When an YAlO3(100) [Pnma]/Rh2O3(001) [Pbcn] heterostructure is calculated with r2SCAN+rVV10 with HSE06 band edges, the valence band offset of YAlO3 with respect to Rh2O3 is -1.72 eV and the conduction band offset of YAlO3 with respect to Rh2O3 is 3.08 eV. We ran r2SCAN+rVV10 with HSE06 band edges on Fm-3m Co2FeAl(111) on Fd-3m C(111), fit 2 (remark: this method failed a lab check: a barrier's change between two metals on one substrate) and found that its Schottky barrier to the conduction band is 3.99 eV and its Schottky barrier to the valence band is 1.32 eV. When Fm-3m Al(111) on Pbcn Rh2O3(001) is calculated with r2SCAN+rVV10 (remark: this method failed a lab check: work of separation), the ideal work of separation (W_sep) is 4.11 J/m^2. When a KF(100) [Fm-3m]/SrMoO4(001) [I41/a] heterostructure is calculated with r2SCAN+rVV10 with HSE06 band edges, the valence band offset of KF with respect to SrMoO4 is -1.12 eV and the conduction band offset of KF with respect to SrMoO4 is 2.09 eV.